Formula; Space group; Theory; Result
BaAgTe2Se4; I-42m, no. 121; r2SCAN+rVV10; "L* 66; a* value 1; CIELAB b* 4; CIELAB chroma C* 4"
C7H7BO3; Cc, no. 9; r2SCAN+rVV10; ΔE(VB1–VB2) 0.17 eV
RaNiIO6; P312, no. 149; DFT-r2SCAN; "Ni 3d electron count per atom (filled states) 8.1; band center ε_3d − E_VBM of occupied Ni states -2.49 eV; I 5p electron count per atom (filled states) 1.4; band center ε_5p − E_VBM of occupied I states -6.93 eV; O 2p electron count per atom (filled states) 5.0; band center ε_2p − E_VBM of occupied O states -3.40 eV"
Tl2BaUCl8; Pmmm, no. 47; r2SCAN+rVV10; net magnetization 0.064 T